Computed values

formula & symmetry & case & theory & remark & result \\
\hline
MnFeCo$_3$Ni$_3$ & No. 99 & - & GGA-PBEsol & - & a-axis length 3.483 Å; lattice parameter c 6.959 Å; mass density 9.119 g/cm3; mean distance to the closest neighbouring atom 2.446 Å; shortest Ni–neighbor distance in the first coordination shell 2.451 Å; d$_{max}$ from Ni to its first coordination shell 2.484 Å \\
zinc-blende copper monochloride & No. 216 & uniaxial [001] strain of +1% & MACE-MPA-0 (machine-learned potential) & - & E$_{strained}$ − E$_{unstrained}$ 0.104 meV atom⁻¹; uniaxial stress (+ tensile, − compressive) 0.160 GPa \\
YCd$_3$Si$_2$ & No. 191 & - & PET-OMat-S (machine-learned potential) & without LO-TO splitting & highest-frequency Γ mode without LO–TO splitting 263 cm^-1 \\
Ga$_5$AlP$_6$ & No. 21 & biaxially strained by -2.4% in the (001) plane & HSE06@PBE & - & calculated E$_{gap}$ 2.0 eV \\
Tl$_2$Pb$_2$CuO$_6$ & No. 139 & - & GGA-PBE & - & formation energy per atom -0.7 eV/atom \\
ordered Cd$_{0.5}$Hg$_{0.5}$S$_{0.75}$Se$_{0.25}$ & No. 156 & biaxially strained by +2% in the (10$\bar{1}$0) plane & GGA-PBEsol & - & volume 26 Å³ per atom \\
Li$_2$La$_2$GaSi$_2$ & No. 36 & - & PET-OMat-S (machine-learned potential) & - & formation energy per atom -0.6 eV/atom \\
ordered MoS$_{0.25}$Se$_{1.75}$ & No. 156 & biaxially strained by +0.8% in the (0001) plane & SevenNet-l3i5+D3(BJ) (machine-learned potential) & - & volume 20 Å³ per atom \\